{"formula": "MgVO3", "sg": "Cmcm", "xc": "PBEsol", "lattice parameter a [angstrom]": 5.236, "cell length b [angstrom]": 10.14, "cell parameter along the c axis [angstrom]": 5.218}
{"formula": "Ag5Al(11-20) surface", "sg": "P-3m1", "case": "film thickness 8.7 Å", "xc": "HSE06", "WF [eV]": 4.12}
{"formula": "AlSbSe4", "sg": "C2/m", "case": "Vac_Se^0 (next to 2 Al and 1 Sb), 36-atom supercell", "xc": "r²SCAN+D3(BJ)", "average DOS within approximately ±0.4 eV of the Fermi level [states/eV per atom]": 0.336}
{"formula": "Sr5Mg", "sg": "P-62m", "case": "(10-10) surface, 12.1 Å film", "xc": "r²SCAN", "remark": "doubtful", "average DOS within approximately ±0.2 eV of the Fermi level [states/eV per atom]": 0.973}
{"formula": "O6TiV3", "sg": "R3m", "case": "Mg_V (site 1 of 3), sublattice concentration 1/9", "xc": "PBEsol", "remark": "doubtful", "spin polarisation in the vicinity of the Fermi level [%]": 22.57, "total spin moment m_s of the cell [Bohr magnetons]": 1.441}
{"formula": "Pt2Se8SnTa", "sg": "Pm", "case": "two-dimensional (2D) nanosheet, 2 layers thick", "xc": "LDA", "average DOS within approximately ±0.2 eV of the Fermi level [states/eV per atom]": 0.300}
{"formula": "LaMnRuP2", "sg": "I-4m2", "case": "(100) surface, 6.0 Å film", "xc": "PBEsol+DMFT", "maximum long-time d-shell magnetic moment in the paramagnetic phase [Bohr magnetons]": 2.585, "maximum short-time (τ = 0) d-shell moment [Bohr magnetons]": 2.949}
{"formula": "silver antimony disulfide(1 0 0) surface", "sg": "P2/c", "case": "film thickness 9.8 Å", "experiment": "bulk AgSbS2 (phase not stated): band gap = 1.73 eV", "xc": "HSE06", "theoretical band gap [eV]": 1.79}
{"formula": "Cs2H4Pd", "sg": "P4_2/mnm", "case": "Vac_H^0 (site 2 of 2), 28-atom supercell", "xc": "HSE06", "theoretical largest energy gap near the Fermi level [eV]": 1.668, "theoretical ε(lowest unoccupied) − ε(highest occupied) [eV]": 1.466, "total spin moment m_s of the cell [Bohr magnetons]": 1, "largest on-site spin moment [Bohr magnetons]": 0.350}
{"formula": "MoS3SeTi", "sg": "R3m", "case": "O_i^0, 24-atom supercell", "xc": "rev-vdW-DF2", "remark": "doubtful: a label or description may not fit the structure that was computed", "greatest distance moved by any host atom [angstrom]": 0.698}
{"formula": "C14 HfMn2", "sg": "P63/mmc", "xc": "r²SCAN", "remark": "doubtful", "average DOS within approximately ±0.4 eV of the Fermi level [states/eV per atom]": 0.776}
{"formula": "BaLaSi2Zn2(11-20) surface", "sg": "P-3m1", "case": "film thickness 8.5 Å", "xc": "r²SCAN", "average DOS within approximately ±0.2 eV of the Fermi level [states/eV per atom]": 0.459}
{"formula": "BiInTe", "sg": "Pnma", "xc": "HISS", "theoretical band gap [eV]": 1.17}
{"formula": "Te3V", "sg": "P2_1/m", "case": "two-dimensional (2D) nanosheet, 2 layers thick", "xc": "optPBE-vdW", "WF [eV]": 4.89}
{"formula": "Ti3RhCo8", "sg": "P2/m", "xc": "PBEsol", "remark": "doubtful: two programs disagree under PBEsol", "average DOS within approximately ±0.4 eV of the Fermi level [states/eV per atom]": 1.326, "spin polarisation in the vicinity of the Fermi level [%]": -11.67}
{"formula": "Ga2BN3", "sg": "Imm2", "case": "(100) surface, 7.4 Å film", "xc": "r²SCAN", "γ_surf [J/m^2]": 1.58}